Calculated properties

We ran PBEsol on a substitutional copper impurity at the palladium site (Cu_Pd) (next to 3 Ag, 6 Pd and 5 Sc) in Sc3Pd4Ag (space group R-3m) (site fraction 1/16) and found that its average DOS within approximately ±0.4 eV of the Fermi level is 0.592 states/eV per atom.

We ran SOGGA11 on N substituting for Se (site 1 of 2) in Y4AsSe3 (space group I4/mmm) (1 in 12) and found that its average DOS within approximately ±0.4 eV of the Fermi level is 0.386 states/eV per atom.

We ran r2SCAN on Sb substituting for Sn (6-fold site) in LaRuSn3 (space group I4mm) (1 in 15) and found that its average DOS within approximately ±0.4 eV of the Fermi level is 0.410 states/eV per atom.

When Rb4PtAs2 (space group R-3m) is calculated with PBEsol, the average DOS within approximately ±0.4 eV of the Fermi level is 0.679 states/eV per atom.

When Nb6TeSe (space group Pm-3) is calculated with PBEsol, the average DOS within approximately ±0.4 eV of the Fermi level is 0.547 states/eV per atom, the modulus of rigidity (Hill average) is 88.60 GPa, the VRH Young's modulus is 228.3 GPa, the highest Γ-point phonon frequency of the simulation cell is 282.1 cm-1, the formation energy referenced to the Pm-3n phases of Nb3Te and Nb3Se is 18.60 meV atom⁻¹ and the Hill-averaged Poisson ratio is 0.288.

We ran LDA on Mn3Fe5 (space group R-3m) (remark: not the ground state; doubtful) and found that its average DOS within approximately ±0.4 eV of the Fermi level is 1.587 states/eV per atom.

When a substitutional germanium impurity at the tungsten site (Ge_W) in D019 WIr3 (site fraction 1/6) is calculated with MS1, the average DOS within approximately ±0.4 eV of the Fermi level is 0.476 states/eV per atom.

We ran PBEsol on neutral arsenic on the manganese site (As_Mn) in BaMn2As2O (space group P4/mmm) (24-atom supercell) and found that its average DOS within approximately ±0.4 eV of the Fermi level is 0.563 states/eV per atom, its spin polarization P close to the Fermi level is -6.34 %, its total spin magnetic moment of the cell is 3.704 μ_B and its largest single-site spin moment (m_max) is 3.038 μ_B.

We ran r²SCAN+SOC on AlB2-type TaB2 (space group P6/mmm) and found that its average DOS within approximately ±0.4 eV of the Fermi level is 0.324 states/eV per atom.

When a substitutional zinc impurity at the aluminum site (Zn_Al) (next to 6 Al, 1 Cu, 1 Pt and 4 W) in W4PtCuAl10 (space group Fmmm) (site fraction 1/20) is calculated with BEEF-vdW, the average DOS within approximately ±0.4 eV of the Fermi level is 0.405 states/eV per atom.

When a substitutional lithium impurity at the vanadium site (Li_V) (7-fold site) in V5S4 (space group I4/m) (site fraction 1/15) is calculated with BEEF-vdW (remark: doubtful: the average over energy may be far from the value at the Fermi level itself, and can even change the other way), the average DOS within approximately ±0.4 eV of the Fermi level is 0.623 states/eV per atom.

We ran HSE06 on neutral yttrium on the aluminum site (Y_Al) (site 2 of 2) in Y5ScAl4 (space group P4/mmm) (40-atom supercell) and found that its average DOS within approximately ±0.4 eV of the Fermi level is 0.541 states/eV per atom.

When Hf3Zr2C2N3 (space group I4mm) is calculated with r2SCAN, the average DOS within approximately ±0.4 eV of the Fermi level is 0.243 states/eV per atom.

We ran PBEsol on neutral yttrium on the gallium site (Y_Ga) in YPt3Ga4 (space group P4/mmm) (32-atom supercell) and found that its average DOS within approximately ±0.4 eV of the Fermi level is 0.457 states/eV per atom.

When neutral lanthanum on the palladium site (La_Pd) in LaPd2O4 (space group I4_1/a) (28-atom supercell) is calculated with TM, the average DOS within approximately ±0.4 eV of the Fermi level is 0.549 states/eV per atom.

We ran TPSS on TaSi3C4 (space group P3m1) (remark: doubtful: the average over energy may be far from the value at the Fermi level itself, and can even change the other way) and found that its average DOS within approximately ±0.4 eV of the Fermi level is 0.272 states/eV per atom.

We ran r2SCAN on a neutral zirconium vacancy (V_Zr) (10-fold site) in Zr3CoSi3 (space group C2/m) (42-atom supercell) and found that its average DOS within approximately ±0.4 eV of the Fermi level is 0.505 states/eV per atom.

When B substituting for N in V3Ga2N (space group P4132) (1 in 4) is calculated with LDA, the average DOS within approximately ±0.4 eV of the Fermi level is 0.611 states/eV per atom.

We ran PBEsol on PtPdV6Si4 (space group Pm) and found that its average DOS within approximately ±0.4 eV of the Fermi level is 0.747 states/eV per atom.

We ran LDA on a neutral oxygen interstitial defect (O_i) in Sr3Au4Cu2 (space group C2/m) (27-atom supercell) and found that its average DOS within approximately ±0.4 eV of the Fermi level is 0.340 states/eV per atom.

When a neutral lanthanum vacancy (V_La) in BaLaAl2O6 (space group Fm-3m) (40-atom supercell) is calculated with AM05, the average DOS within approximately ±0.4 eV of the Fermi level is 0.750 states/eV per atom.

When a substitutional tin impurity at the germanium site (Sn_Ge) (8-fold site) in HfGe2 (space group C2/c) (site fraction 1/20) is calculated with r2SCAN, the average DOS within approximately ±0.4 eV of the Fermi level is 0.269 states/eV per atom.

We ran r2SCAN on a neutral copper vacancy (V_Cu) (next to 9 Cu and 3 Rh) in Rh2Cu5 (space group P-1) (28-atom supercell) and found that its average DOS within approximately ±0.4 eV of the Fermi level is 0.968 states/eV per atom.

We ran r²SCAN+D3(BJ)-ATM on a neutral C vacancy in Ti3ZnC2 (space group P63/mmc) (48-atom cell) and found that its average DOS within approximately ±0.4 eV of the Fermi level is 0.466 states/eV per atom.